Calculated properties

r2SCAN run on HfCo2Ni2In3 in P-4m2 finished: calculated E_g = 0.00 eV